- CaZnSe2 (space group I-42d): MACE-MPA-0 (machine-learned potential) (remark: doubtful: it relaxed to a cell whose proportions differ from the given one's by over 8%) formation energy -1.2 eV atom⁻¹
- Nb$_{6}$NiAu (space group Pm$\bar{3}$, #200): HSE06 formation energy 0.0 eV atom⁻¹
- BaNb$_{4}$O$_{6}$ (space group P4/mmm, #123): r²SCAN formation energy -2.7 eV atom⁻¹
- Mg3Cd2ZnSe6 (space group P-4m2): BEEF-vdW formation energy -1.0 eV atom⁻¹
- ZnIn3AsSe4 (space group P1), P1 order with 44% unlike pairs: GGA-PBEsol formation energy -0.5 eV atom⁻¹
- BaAuCdGe2 (space group I-4m2): GGA-PBEsol formation energy -0.5 eV atom⁻¹
- Hf$_{3}$Si$_{2}$ (space group P4/mbm, #127): GGA-PBEsol formation energy -0.9 eV atom⁻¹
- CaLa$_{2}$O$_{4}$ (space group Fd$\bar{3}$m, #227): SCAN formation energy -3.5 eV atom⁻¹
- C$_{6}$H$_{2}$Br$_{4}$ (space group P2$_{1}$/c, #14): rVV10 formation energy -0.1 eV atom⁻¹
- Ti$_{2}$Pt$_{8}$Zn$_{3}$InGa$_{2}$ (space group I4/mmm, #139): mBEEF (remark: doubtful: it includes the strain energy of another functional's geometry) formation energy -0.7 eV atom⁻¹
- BaSiN$_{2}$ (space group I$\bar{4}$2d, #122): SCAN+rVV10 formation energy -1.4 eV atom⁻¹
- NbAl$_{2}$Co (space group I4/mmm, #139), FM: rMS-RPBEl (remark: doubtful: it includes the strain energy of another functional's geometry) formation energy -0.1 eV atom⁻¹
- γ-Ca$_{2}$SiO$_{4}$ (space group Pnma, #62): LDA (remark: doubtful: it includes the strain energy of another functional's geometry) formation energy -3.6 eV atom⁻¹; vs expt.: formation enthalpy = -3.339 eV/atom (γ, single crystal, 298 K)
- Co3AgPt2Sb6 (space group R-3): PET-OMat-S (machine-learned potential) formation energy -0.2 eV atom⁻¹
- AlPSSe$_{3}$ (space group P1, #1): r²SCAN formation energy -0.5 eV atom⁻¹
- AgScPt$_{2}$Ga$_{2}$ (space group P$\bar{3}$m1, #164): PET-MAD-S 1.6 (machine-learned potential) formation energy -0.8 eV atom⁻¹
- Hf$_{4}$RuAg$_{3}$ (space group P4/mmm, #123): GGA-PBEsol formation energy -0.2 eV atom⁻¹
- Mg₂HgBeTe₄ (space group P3m1): SevenNet-0 (machine-learned potential) formation energy -0.5 eV atom⁻¹
- FeCoPI (space group Pmm2, #25): LDA formation energy -0.2 eV atom⁻¹
- ordered SrTe$_{0.25}$Se$_{0.75}$ (space group Imma, #74): LDA (remark: doubtful: it includes the strain energy of another functional's geometry) formation energy -2.1 eV atom⁻¹
- KSrSb (space group P4/nmm, #129): r²SCAN formation energy -0.9 eV atom⁻¹
- NiPd$_{5}$Cd$_{2}$ (space group I4/mmm, #139): SevenNet-l3i5 (machine-learned potential) formation energy -0.2 eV atom⁻¹
- Sn$_{3}$Ge$_{6}$Si$_{5}$ (space group R3m, #160): LDA (remark: doubtful: it includes the strain energy of another functional's geometry) formation energy 0.1 eV atom⁻¹
- Mg$_{3}$RuPd$_{2}$InGe$_{2}$ (space group Amm2, #38): PET-MAD-S 1.6 (machine-learned potential) formation energy -0.5 eV atom⁻¹
- Ca$_{2}$GeS$_{3}$ (space group C2/c, #15): LDA formation energy -1.7 eV atom⁻¹
- SnTe$_{3}$ (space group P4/nmm, #129), initial structure: P21/m: rVV10 formation energy -0.1 eV atom⁻¹
- Rb$_{2}$LiAgBr$_{2}$Cl$_{2}$ (space group Pmm2, #25): r²SCAN (remark: doubtful: it includes the strain energy of another functional's geometry) formation energy -1.7 eV atom⁻¹
- Ag$_{3}$Ni (space group P4/mmm, #123): MS-B86bl formation energy 0.2 eV atom⁻¹
- La$_{3}$O$_{4}$At (space group P4/mmm, #123): HSE06 formation energy -3.4 eV atom⁻¹
- IrRhZnGa (space group F$\bar{4}$3m, #216): RPA@r2SCAN (remark: doubtful: it includes the strain energy of another functional's geometry) formation energy -0.5 eV atom⁻¹
- Pt$_{5}$SnSb (space group P4/mmm, #123): OFR2 formation energy -0.3 eV atom⁻¹
- SnPd$_{2}$SeS$_{2}$ (space group C2/m, #12): HSE06 (remark: doubtful: it relaxed to a cell whose proportions differ from the given one's by over 8%) formation energy -0.4 eV atom⁻¹